compound  symmetry  theory  formation energy [eV/atom]
AgAs  #164  PET-OMat-S (machine-learned potential)  0.18